First-principles data

SCAN+rVV10 run on CaAgGa3 in I4mm, on the lattice of BaAgGa3 finished: density of states within about 0.2 eV of the Fermi energy = 0.358 states/eV per atom
PBEsol run on Ca₂Pd₂GaSn₃ in Cm, no. 8, at 0.5 gigapascals finished: atomic volume = 21.3 Å3/atom
r²SCAN+rVV10 run on Pt5SSe4Te5 in P3m1 finished: density of states within about 0.4 eV of the Fermi energy = 0.347 states/eV per atom
SevenNet-l3i5 (machine-learned potential) run on Ru5Ni4 in I4/mmm finished: elastic stiffness constant C44 = 109.0 GPa, polycrystalline Poisson's ratio ν (Hill average) = 0.377, longitudinal wave velocity of the polycrystalline aggregate = 5.883 km s⁻¹, aggregate shear-wave velocity VS = 2.614 km s⁻¹, elastic-constant Debye temperature TD = 377.5 K
r²SCAN+SOC run on ScZr₂Au₃Al₃ in Amm2, no. 38 (remark: doubtful: it includes the strain energy of another functional's geometry) finished: formation enthalpy = -0.80 eV atom⁻¹
rSCAN run on NbRh3B in Pm-3m finished: density of states within about 0.2 eV of the Fermi energy = 1.243 states/eV per atom
r2SCAN run on YCuSnS3 in P21/m, -1.5% biaxial strain in the (001) plane finished: atomic volume = 21.7 Å3/atom
r²SCANh run on MgPbP₂ in I4̄2d, no. 122, ε_[001] = +2.4%, uniaxial finished: calculated lowest direct bandgap = 1.165 eV, median ħω of optical transitions = 3.752 eV
r²SCAN+D3(BJ) run on C₈H₁₆N₂O₈S₂ in P1̄, no. 2, at 4 gigapascals finished: lowest ω_opt(Γ) (< 0 if imaginary) = 54.59 cm⁻¹
r²SCAN+rVV10 run on Mg5Ni6Al in Immm finished: atomic volume = 13.2 Å3/atom
SevenNet-l3i5 (machine-learned potential) run on Y₂MnPd₄As₃ in P4̄m2, no. 115 (remark: without LO-TO splitting) finished: ω_max(Γ) = 251 cm⁻¹
PBEsol run on Nb₅Mn₄Cu in P4/mmm, no. 123 finished: formation enthalpy = -0.08 eV atom⁻¹
r²SCAN+rVV10 run on LaH₂Br in R3̄m, no. 166, fixed LaH₂I cell finished: electron band mass = 2.69 m_e
mTASK run on Co6PdNi5 in Immm finished: density of states within about 0.4 eV of the Fermi energy = 0.733 states/eV per atom, spin polarization near EF = -69.01 %, maximum spin magnetic moment on a single atom = 2.130 μB
mBEEF run on CaLaAl₄ in F4̄3m, no. 216 finished: atomic volume = 21.7 Å3/atom
HSE06 run on 87R-SiC in R3m, -0.75% uniaxial strain along [1-100] finished: calculated lowest direct bandgap = 4.087 eV, E_strained − E_unstrained = 0.902 meV/atom, longitudinal stress in uniaxial tension (+) or compression (−) = -3.755 GPa [observed: unstrained SiC (3C, F-43m): smallest direct gap 6.0 eV (298 K)]